Calculated properties

DFT-r2SCAN run on rock-salt ZnO (space group Fm-3m), Sn substituting for Zn, 1 in 27 finished: a = 4.305 Å, ⟨d_NN⟩ (dopant site, 6-fold coordination) = 2.276 Å, change in cell volume per atom = 2.652 %
DFT-HSE06 run on Li4MoO5 (space group P-1, no. 2) finished: a = 5.042 Å, lattice constant b = 5.136 Å, unit cell dimension c = 7.638 Å
DFT-HSE06 run on beta-Ge3N4, Rh(Ge), 1 of 18 replaced finished: a = 7.988 Å, unit cell dimension c = 3.081 Å, ⟨d_NN⟩ (dopant site, 4-fold coordination) = 1.948 Å, change in cell volume per atom = 0.120 %
DFT-r2SCAN run on CaCuO2 (space group P4/mmm), Bi substituting for Ca, 1 in 8 finished: a = 3.862 Å, unit cell dimension c = 3.175 Å, ⟨d_NN⟩ (dopant site, 8-fold coordination) = 2.496 Å, change in cell volume per atom = 1.847 %